Within r2SCAN+D4, monoclinic YCAt (C2/m) is found to have a density of 6.60 g/cm³, an energy above competing phases of -11 meV/atom and a states at Fermi level of 0.33 per eV per atom.
orthorhombic Cu₂Ag₆Zn₃Si₂ (Pmma) was studied in r²SCAN, where its density equals 8.47 g/cm³, its cohesive energy equals 2.96 eV/atom and its states at Fermi level equals 0.238 per eV per atom.
Within r2SCAN+rVV10, IrPSe (P213) is found to have a density of 10.21 g/cm³, an energy above competing phases of 17 meV/atom and a cohesive energy of 5.36 eV/atom. When it is measured, the density is 10.3 g/cm³ (pyrite type, 298 K, ordered, X-ray density).
tetragonal Mg₈Ag₃In₃ (P4/mmm) was studied in GGA-PBEsol, where its density equals 4.97 g/cm³, its energy above competing phases equals 22 meV/atom and its states at Fermi level equals 0.38 per eV per atom.
cubic Zn₄OS₃ (P4̄3m) was studied in r²SCAN, where its density equals 4.47 g/cm³, its energy above competing phases equals 79 meV/atom and its cohesive energy equals 3.27 eV/atom.
tetragonal Dy₂MgPd₂ (P4/mbm) was studied in r²SCAN, where its density equals 8.52 g/cm³, its energy above competing phases equals -1 meV/atom and its states at Fermi level equals 0.68 per eV per atom.
monoclinic InAl₄As₅ (P2₁) was studied in r2SCAN+rVV10, where its density equals 4.19 g/cm³, its energy above competing phases equals 6 meV/atom and its cohesive energy equals 3.84 eV/atom.
monoclinic Ga₂S₃ was studied in r²SCAN, where its density equals 3.56 g/cm³, its energy above competing phases equals -32 meV/atom and its cohesive energy equals 3.72 eV/atom. In the lab, it shows a density of 3.7 g/cm³ and a cohesive energy of 3.92 eV per atom (heats of formation).